[DFT-r2SCAN] orthorhombic Bi₂Hf₃Pd₄Sb₂ [Fmm2, #42], neutral vacancy on the Sb sublattice, 33-site supercell, all Δμ = 0 relative to the elemental phases: formation energy E_f = 4.31 eV
[r2SCAN+SOC] trigonal IrSb₂Zr₆ [P31m, #157], neutral Sb-on-Zr antisite (14-fold site), 27-site supercell, all Δμ = 0 relative to the elemental phases: formation energy E_f = 0.93 eV
[DFT-PBEsol] CoPtNi6 [P4/mmm], neutral Pt vacancy, 32-atom cell, from the pure elements: formation energy E_f = 1.90 eV
[PET-OMat-S (machine-learned potential)] hexagonal Al₂BFe₆ [P6̄2m, #189], neutral Al-on-Fe antisite (14-fold site), 27-site supercell, all Δμ = 0 relative to the elemental phases: formation energy E_f = 0.14 eV
[optB88-vdW] Ti5GeSi2 [Ama2], neutral Ti-on-Ge antisite, 32-atom cell, from the pure elements (remark: doubtful: it includes the strain energy of another functional's geometry): formation energy E_f = 2.56 eV
[AM05] tetragonal ordered NbNiGe₀.₅Si₀.₅ [P4mm, #99], neutral He interstitial, 24-site supercell, all Δμ = 0 relative to the elemental phases (remark: doubtful: it includes the strain energy of another functional's geometry): formation energy E_f = 3.88 eV
[DFT (LDA)] trigonal Hf₂S₈SnTi [P3m1, #156], neutral Sn-on-Hf antisite (site 2 of 2), 36-site supercell, all Δμ = 0 relative to the elemental phases (remark: doubtful: it includes the strain energy of another functional's geometry): formation energy E_f = 4.09 eV
[DFT-HSE06] inverse spinel Al₅LiO₈, neutral vacancy on the O sublattice (next to 3 Al and 1 Li), 56-site supercell, all Δμ = 0 relative to the elemental phases (remark: doubtful: it includes the strain energy of another functional's geometry): formation energy E_f = 6.98 eV